Computed values

| formula | space group | system | functional | remark | formation energy [eV] |
|---|---|---|---|---|---|
| rhombohedral Y$_3$MgBa$_3$Se$_8$ | R$\bar{3}$m | neutral Mg-on-Se antisite defect (6-fold site), 30-site supercell, all Δμ = 0 relative to the elemental phases | r²SCAN | - | 6.90 |
| monoclinic GaPdY$_2$ | P2$_1$/m | neutral Pd vacancy, 32-site supercell, all Δμ = 0 relative to the elemental phases | r²SCAN | - | 2.41 |
| Y2Ir3AuSi4 | C222 | neutral Si-on-Au antisite, 40-atom cell, from the pure elements | HSE06 | doubtful: it includes the strain energy of another functional's geometry | 0.20 |
| tetragonal TaSiTe | P4/nmm | neutral Si-on-Te antisite defect, 24-site supercell, all Δμ = 0 relative to the elemental phases | HSE06 | doubtful: it includes the strain energy of another functional's geometry | 1.43 |
| trigonal Al$_6$InScN$_8$ | P3m1 | neutral N vacancy (site 4 of 8), 48-site supercell, all Δμ = 0 relative to the elemental phases | SevenNet-0 (machine-learned potential) | - | 5.36 |
| Sc2InN3 | P2/m | neutral In vacancy, 24-atom cell, from the pure elements | LDA | doubtful: it includes the strain energy of another functional's geometry | 5.19 |
| tetragonal Ru$_6$NbTa$_2$Ti$_3$ | I4/mmm | neutral Ta-on-Ti antisite defect (site 1 of 2), 24-site supercell, all Δμ = 0 relative to the elemental phases | HSE06 | doubtful: it includes the strain energy of another functional's geometry | 1.32 |
| KNaSn2Cl6 | R3 | neutral Na-on-Sn antisite (6-fold site), 30-atom cell, from the pure elements | r2SCAN+D3(BJ)-ATM | - | -1.46 |
| monoclinic Pb$_2$SSe | Cm | neutral Pb vacancy (site 2 of 6), 36-site supercell, all Δμ = 0 relative to the elemental phases | r²SCAN | - | 2.50 |
| triclinic Sn$_3$Ge$_3$Si$_8$ | P1 | neutral Sn self-interstitial, 42-site supercell, all Δμ = 0 relative to the elemental phases | SG4 | doubtful: it includes the strain energy of another functional's geometry | 2.00 |
| tetragonal AgPd$_9$Pt$_2$ | P4/mmm | neutral Pt vacancy, 24-site supercell, all Δμ = 0 relative to the elemental phases | SevenNet-l3i5 (machine-learned potential) | - | 1.04 |
| tetragonal InAu$_3$Zr$_4$ | P4/mmm | neutral Au vacancy (site 2 of 3), 32-site supercell, all Δμ = 0 relative to the elemental phases | MS-B86bl | doubtful: it includes the strain energy of another functional's geometry | 2.85 |
| tetragonal Tm$_2$Ba$_3$O$_5$Cl$_2$ | I4/mmm | neutral Ba vacancy (12-fold site), 24-site supercell, all Δμ = 0 relative to the elemental phases | PET-OMat-S+D3(BJ) (machine-learned potential) | - | 8.00 |
| orthorhombic Ga$_3$In$_3$P$_4$As$_2$ | Pmm2 | neutral In vacancy (next to 2 As and 2 P), 24-site supercell, all Δμ = 0 relative to the elemental phases | HSE06 | doubtful: it includes the strain energy of another functional's geometry | 2.96 |
| cubic ZnCuScMg | F$\bar{4}$3m | neutral Zn-on-Cu antisite defect, 32-site supercell, all Δμ = 0 relative to the elemental phases | PET-OMAD-S (machine-learned potential) | - | -0.22 |
| trigonal Cu$_7$Ni$_2$ | P$\bar{3}$1m | neutral Cu vacancy (next to 10 Cu and 2 Ni), Ni-rich environment, 27 atoms per supercell | r²SCAN | - | 1.26 |
| tetragonal CuScMg$_2$ | P4mm | neutral Cu-on-Mg antisite defect (12-fold site), 32-site supercell, all Δμ = 0 relative to the elemental phases | OFR2 | doubtful: it includes the strain energy of another functional's geometry | 0.48 |
| trigonal Al$_3$CuNiPdY$_3$ | P3 | neutral Y-on-Al antisite defect, 27-site supercell, all Δμ = 0 relative to the elemental phases | r²SCAN | - | 1.47 |
| Hf$_3$Se$_2$ | - | neutral Hf vacancy (8-fold site) in a sheet, Hf-rich environment, 20 atoms per supercell | MACE-MPA-0 (machine-learned potential) | - | 1.82 |
| tetragonal In$_2$Ni$_6$N | P4/mmm | neutral H interstitial, 36-site supercell, all Δμ = 0 relative to the elemental phases | rVV10 | doubtful: it includes the strain energy of another functional's geometry | -0.24 |
| orthorhombic Na$_2$CsH$_2$F | Immm | neutral Na vacancy, 30-site supercell, all Δμ = 0 relative to the elemental phases | PBEsol | - | 2.79 |
| orthorhombic Al$_5$Sb$_3$Te$_3$ | Pmm2 | neutral Al vacancy (next to 4 Sb), 44-site supercell, all Δμ = 0 relative to the elemental phases | MACE-MPA-0+D3(BJ) (machine-learned potential) | - | 1.55 |
| trigonal Al$_2$AgAu$_2$La | P$\bar{3}$m1 | neutral Ag vacancy, 24-site supercell, all Δμ = 0 relative to the elemental phases | PBEsol | doubtful: it relaxed to a cell whose proportions differ from the given one's by over 8% | 0.95 |
| hexagonal Pb$_3$Zr$_5$Te | P6$_3$/mcm | neutral Zr vacancy (7-fold site), 36-site supercell, all Δμ = 0 relative to the elemental phases | PET-OMAD-S (machine-learned potential) | - | 1.11 |